{"compound": "Ta4BTe8", "space_group": "Pbam", "system": "S_i", "method": "r2SCAN+rVV10", "remark": "with the framework broken", "interstitial sulfur binding energy [eV]": 0.20}